Simulation summary

Li₁₇MnN₆ (space group Immm) | HSE06 hybrid DFT | calculated VBM–CBM gap 0.7 eV